DFT results

compound & case & method & remark & result \\
\hline
non-crystalline In–Ga–Zn oxide with [In]:[Ga]:[Zn] = 1:2:1 & O atom (bonded to 1 In and 2 Ga; 2.78 Å from the defect) at interstitial H (charge +1; as a hydroxyl; nearest metals Ga at 2.3 Å, Ga at 2.6 Å, In at 2.7 Å, Ga at 2.8 Å and In at 3.0 Å) & LAK on r2SCAN geometries & such values missed their lab check; a learned potential made the glass & ¹⁷O quadrupolar coupling constant C_Q 3.96 MHz \\
non-crystalline In–Ga–Zn oxide with [In]:[Ga]:[Zn] = 5:1:6 & O atom (bonded to 2 In and 2 Zn; 3.55 Å from the defect) at interstitial H (charge -1; as a hydroxyl; nearest metals In at 2.7 Å, Zn at 2.7 Å, Ga at 2.8 Å, Zn at 2.8 Å and Zn at 3.3 Å) & r2SCAN & such values missed their lab check; a learned potential made the glass; it may ionize in a larger cell; metals trap two of the electrons, and in HSE06 such forms are almost never as stable as charge +1 & ¹⁷O quadrupolar coupling constant C_Q -2.14 MHz; η_Q 0.41 \\
amorphous GaZnO_x (Ga/Zn = 5/1) & O atom (bonded to 2 Ga and 2 Zn; 3.38 Å from the defect) at interstitial H (charge +1; as a hydroxyl; nearest metals Ga at 2.4 Å, Ga at 2.4 Å, Ga at 2.6 Å, Zn at 2.7 Å and Zn at 3.1 Å) & HSE06 on r2SCAN geometries & such values missed their lab check; a learned potential made the glass & ¹⁷O quadrupolar coupling constant C_Q 2.93 MHz \\
amorphous-phase Ga₂O₃ & O atom (bonded to 3 Ga at 1.81 to 2.15 Å), pristine structure from quench run 6 & r2SCAN & such values missed their lab check; a learned potential made the glass & ¹⁷O quadrupolar coupling constant C_Q 3.57 MHz; η_Q 0.76 \\
amorphous GaZnO_x (Ga/Zn = 1/5) & O atom (bonded to 4 Zn; 3.70 Å from the defect) at an O vacancy holding two H (charge +2; as one H on metal and a hydroxyl; the missing O was bonded to 2 Ga and 1 Zn; nearest metals Ga at 1.7 Å, Zn at 2.0 Å, Ga at 2.9 Å, Zn at 3.0 Å and Ga at 3.3 Å) & HSE06 on r2SCAN geometries & such values missed their lab check; a learned potential made the glass; the sign means little, as η is near 1 & ¹⁷O quadrupolar coupling constant C_Q -3.76 MHz \\
non-crystalline In–Ga–Zn oxide with [In]:[Ga]:[Zn] = 1:4:1 & O atom (bonded to 1 In, 1 Ga and 1 Zn at 1.83 to 2.06 Å), pristine structure from quench run 3 & HSE06 on r2SCAN geometries & such values missed their lab check; a learned potential made the glass & ¹⁷O quadrupolar coupling constant C_Q 5.64 MHz \\
non-crystalline In–Ga–Zn oxide with [In]:[Ga]:[Zn] = 1:3:6 & O atom (bonded to 1 Ga and 3 Zn; 3.05 Å from the defect) at interstitial H (charge +1; as a hydroxyl; nearest metals Zn at 2.3 Å, Zn at 2.4 Å, Zn at 2.5 Å, Ga at 2.8 Å and Zn at 2.8 Å) & HSE06 on r2SCAN geometries & such values missed their lab check; a learned potential made the glass & ¹⁷O quadrupolar coupling constant C_Q 2.80 MHz \\
non-crystalline In–Ga–Zn oxide with [In]:[Ga]:[Zn] = 1:1:2 & O atom (neighbours Ga at 1.84 Å (which has 3 O), In at 2.09 Å (5 O), Zn at 2.16 Å (4 O), In at 2.39 Å (7 O); 2.54 Å from the defect) at an O vacancy holding one H (charge -1; as H on metal; the missing O was bonded to 1 In, 1 Ga and 1 Zn; nearest metals Ga at 1.7 Å, In at 2.2 Å, Zn at 2.4 Å, Zn at 3.1 Å and Zn at 3.2 Å) & r2SCAN & such values missed their lab check; a learned potential made the glass; it may ionize in a larger cell; metals trap two of the electrons, and in HSE06 such forms are almost never as stable as charge +1; the sign means little, as η is near 1 & ¹⁷O quadrupolar coupling constant C_Q -3.40 MHz; η_Q 0.85 \\
non-crystalline In–Ga–Zn oxide with [In]:[Ga]:[Zn] = 3:2:1 & O atom (bonded to 2 In and 2 Ga; 2.94 Å from the defect) at interstitial H (charge -1; as a hydroxyl; nearest metals Ga at 2.4 Å, In at 2.7 Å, Ga at 2.8 Å, Ga at 3.0 Å and Ga at 3.0 Å) & r2SCAN & such values missed their lab check; a learned potential made the glass; metals trap two of the electrons, and in HSE06 such forms are almost never as stable as charge +1 & ¹⁷O quadrupolar coupling constant C_Q -3.53 MHz; η_Q 0.17 \\
non-crystalline In–Ga–Zn oxide with [In]:[Ga]:[Zn] = 3:1:1 & O atom (bonded to 2 In and 1 Zn; 3.57 Å from the defect) at an O vacancy holding two H (charge +2; as one H on metal and a hydroxyl; the missing O was bonded to 2 In and 1 Ga; nearest metals Ga at 1.7 Å, In at 2.3 Å, In at 2.9 Å, In at 3.3 Å and Zn at 3.4 Å) & HSE06 on r2SCAN geometries & such values missed their lab check; a learned potential made the glass; includes a lasting rearrangement of the glass & ¹⁷O quadrupolar coupling constant C_Q 5.86 MHz \\
amorphous InGaO_x (In/Ga = 1/5) & O atom (bonded to 3 Ga at 1.87 to 2.15 Å), pristine structure from quench run 7 & HSE06 on r2SCAN geometries & such values missed their lab check; a learned potential made the glass & ¹⁷O quadrupolar coupling constant C_Q 3.22 MHz \\
amorphous InZnO_x (In/Zn = 1/3) & O atom (bonded to 1 In and 3 Zn; 3.63 Å from the defect) at an O vacancy holding one H (charge -1; as H on metal; the missing O was bonded to 2 In and 1 Zn; nearest metals Zn at 1.9 Å, In at 2.1 Å, In at 2.2 Å, Zn at 2.6 Å and Zn at 2.9 Å) & HSE06 on r2SCAN geometries & such values missed their lab check; a learned potential made the glass; it may ionize in a larger cell; metals trap two of the electrons, and in HSE06 such forms are almost never as stable as charge +1 & ¹⁷O quadrupolar coupling constant C_Q 4.57 MHz \\
non-crystalline In–Ga–Zn oxide with [In]:[Ga]:[Zn] = 10:1:1 & O atom (bonded to 2 In and 1 Ga at 1.84 to 2.14 Å), pristine structure from quench run 5 & HSE06 on r2SCAN geometries & such values missed their lab check; a learned potential made the glass & ¹⁷O quadrupolar coupling constant C_Q 4.93 MHz \\
amorphous InZnO_x (In/Zn = 2/1) & O atom (bonded to 3 In at 2.04 to 2.17 Å), pristine structure from quench run 7 & r2SCAN & such values missed their lab check; a learned potential made the glass & ¹⁷O quadrupolar coupling constant C_Q 2.86 MHz; η_Q 0.46 \\
amorphous In2O3 & O atom (bonded to 4 In; 3.56 Å from the defect) at an O vacancy (charge +2; the missing O was bonded to 4 In; nearest metals In at 2.5 Å, In at 2.5 Å, In at 2.5 Å, In at 2.7 Å and In at 3.5 Å) & r2SCAN & such values missed their lab check; a learned potential made the glass & ¹⁷O quadrupolar coupling constant C_Q -3.15 MHz; η_Q 0.41 \\
amorphous InGaO_x (In/Ga = 1/2) & O atom (bonded to 2 In and 1 Ga; to 3 In and 1 Ga without the defect; 3.82 Å from the defect) at interstitial H (charge -1; as H on metal; nearest metals Ga at 1.8 Å, In at 2.0 Å, In at 2.7 Å, Ga at 3.2 Å and In at 3.4 Å) & r2SCAN & such values missed their lab check; a learned potential made the glass; usually not the lowest form at this charge & ¹⁷O quadrupolar coupling constant C_Q 3.93 MHz; η_Q 0.48 \\
non-crystalline In–Ga–Zn oxide with [In]:[Ga]:[Zn] = 4:1:1 & O atom (bonded to 2 In and 2 Zn at 1.97 to 2.31 Å), pristine structure from quench run 5 & r2SCAN & such values missed their lab check; a learned potential made the glass & ¹⁷O quadrupolar coupling constant C_Q -2.90 MHz; η_Q 0.62 \\
amorphous GaZnO_x (Ga/Zn = 2/1) & O atom (bonded to 3 Ga; 2.71 Å from the defect) at an O vacancy with one H 2.3 Å away (charge -1; as H on metal; the missing O was bonded to 2 Ga and 1 Zn; the metals nearest to the vacant site are Zn at 1.2 Å, Ga at 1.7 Å, Ga at 2.5 Å, Ga at 3.0 Å and Ga at 3.1 Å) & HSE06 on r2SCAN geometries & such values missed their lab check; a learned potential made the glass; metals trap two of the electrons & ¹⁷O quadrupolar coupling constant C_Q 6.26 MHz \\
amorphous InZnO_x (In/Zn = 1/5) & O atom (bonded to 4 Zn at 1.99 to 2.06 Å), pristine structure from quench run 6 & HSE06 on r2SCAN geometries & such values missed their lab check; a learned potential made the glass & ¹⁷O quadrupolar coupling constant C_Q -3.34 MHz \\
amorphous InZnO_x (In/Zn = 1/1) & O atom (bonded to 2 In and 2 Zn; 3.52 Å from the defect) at an O vacancy holding two H (charge 0; as two H on metals; the missing O was bonded to 3 In and 1 Zn; nearest metals Zn at 1.9 Å, In at 2.1 Å, In at 2.2 Å, In at 2.8 Å and In at 3.0 Å) & LAK on r2SCAN geometries & such values missed their lab check; a learned potential made the glass & ¹⁷O quadrupolar coupling constant C_Q 2.50 MHz \\
amorphous InGaO_x (In/Ga = 3/1) & O atom (bonded to 3 In; 3.94 Å from the defect) at interstitial H (charge +1; as a hydroxyl; nearest metals Ga at 2.5 Å, In at 2.6 Å, In at 2.9 Å, In at 3.0 Å and In at 3.1 Å) & LAK on r2SCAN geometries & such values missed their lab check; a learned potential made the glass & ¹⁷O quadrupolar coupling constant C_Q 4.38 MHz \\
non-crystalline In–Ga–Zn oxide with [In]:[Ga]:[Zn] = 2:1:3 & O atom (bonded to 2 In and 2 Zn; 3.72 Å from the defect) at interstitial H (charge -1; as H on metal; nearest metals In at 1.8 Å, Ga at 1.9 Å, Zn at 2.5 Å, Zn at 3.2 Å and In at 3.3 Å) & HSE06 on r2SCAN geometries & such values missed their lab check; a learned potential made the glass; usually not the lowest form at this charge; includes a lasting rearrangement of the glass & ¹⁷O quadrupolar coupling constant C_Q -2.85 MHz \\
amorphous GaZnO_x (Ga/Zn = 1/1) & O atom (bonded to 2 Ga and 1 Zn; 3.18 Å from the defect) at an O vacancy (charge +2; the missing O was bonded to 3 Ga; nearest metals Ga at 1.8 Å, Ga at 1.8 Å, Ga at 2.3 Å, Zn at 3.3 Å and Zn at 3.4 Å) & r2SCAN & such values missed their lab check; a learned potential made the glass; includes a lasting rearrangement of the glass & ¹⁷O quadrupolar coupling constant C_Q 5.25 MHz; η_Q 0.40 \\
non-crystalline In–Ga–Zn oxide with [In]:[Ga]:[Zn] = 2:3:1 & O atom (bonded to 2 In and 1 Ga; 3.30 Å from the defect) at an O vacancy holding one H (charge -1; as H on metal; the missing O was bonded to 3 In and 1 Ga; nearest metals Ga at 2.0 Å, In at 2.3 Å, In at 2.3 Å, In at 2.4 Å and Ga at 2.8 Å) & HSE06 on r2SCAN geometries & such values missed their lab check; a learned potential made the glass; it may ionize in a larger cell; metals trap two of the electrons, and in HSE06 such forms are almost never as stable as charge +1; includes a lasting rearrangement of the glass & ¹⁷O quadrupolar coupling constant C_Q 5.49 MHz \\